Computed values

| Formula | System | Method | Remark | log10 k_−1 (k_−1 in s⁻¹, reverse step, ZPE-corrected) at 125 °C | log10 k_−1 (k_−1 in s⁻¹, reverse step, ZPE-corrected) at 400 °C |
|---|---|---|---|---|---|
| O-vacancy defect close to the Al2O3 (amorphous)/ZnO(11-20) heterointerface | 2.3 Å into the ZnO from interface 1, total charge 0, reaction: the O vacancy + H2 → 2 H on its cations | r2SCAN+rVV10 + transition-state theory with a kT/h prefactor | one path at one site in one model; more than one step, with one saddle converged; not checked against measurements | -3.5 | 3.4 |
| V_O near the SiO2/Si0.75Ge0.25(001) interface, Si0.75Ge0.25 strained to Si | 0.9 Å into the Si0.75Ge0.25 from interface 1, total charge 0, reaction: Si-Si + H2O → Si-OH + H-Si | RPBE + transition-state theory with a kT/h prefactor | one path at one site in one model; the bonds that change differ from those named; not checked against measurements | -4.0 | 3.2 |